Simulation summary

* Co$_{11}$Pb$_{3}$Si$_{2}$ (P4/mmm): HSE06 (remark: doubtful: it includes the strain energy of another functional's geometry) E$_{mix}$ (ref. Co$_{11}$Si$_{5}$ and Co$_{11}$Pb$_{5}$, both Pm$\bar{3}$m) 62.23 meV atom⁻¹